Computed values

| crystal | symmetry | case | method | result |
|---|---|---|---|---|
| Y6Sb5S | C2/m | - | DFT-r2SCAN | crystal density 5.702 g cm⁻³; mean nearest-neighbour (NN) spacing 3.009 Å; cell parameter a 7.488 Å; lattice constant b 12.95 Å; c lattice constant 7.483 Å; cell angle beta (conventional cell) 109.5 degrees |
| Au3Ag4 | I4/mmm | - | HSE12s | mean density of states in a window of roughly ±0.2 eV centred on EF 0.228 states/eV per atom |
| TiMo7 | Cmmm | -1% biaxial strain in the (100) plane | EAM (force field) | strain energy per atom 4.216 meV atom⁻¹; mean biaxial stress (tension positive) -4.294 GPa |
| SrAg2GeO4 | I222 | - | DFT-r2SCAN | heat of formation -1.58 eV per atom |
| B19 PtV | No. 51 | - | DFT-PBEsol | mean density of states in a window of roughly ±0.2 eV centred on EF 0.965 states/eV per atom; average vF 3.184 10⁵ m/s; polycrystalline shear modulus in the Voigt-Reuss-Hill approximation 129.8 GPa; Hill-averaged Young's modulus 335.2 GPa; Poisson's ratio (Hill) 0.291; polycrystalline longitudinal sound velocity 5.449 km/s |
| RhS2Tl | No. 160 | - | PBEsol+DMFT | largest long-lived d-shell local moment in the paramagnetic state 0.011 μB; maximum equal-time d-shell moment 1.173 μB |
| AlAsGa2N2 | No. 20 | - | DFT-PBEsol | polycrystalline shear modulus in the Voigt-Reuss-Hill approximation 69.70 GPa; Hill-averaged Young's modulus 177.4 GPa; Poisson's ratio (Hill) 0.273; theoretical Vickers hardness (Hv, empirical model) 10.52 GPa; polycrystalline longitudinal sound velocity 6.529 km/s |
| Ag3Co | No. 221 | - | AM05 | frequency of the lowest Γ-point optical mode (negative values denote imaginary frequencies) 116.3 1/cm |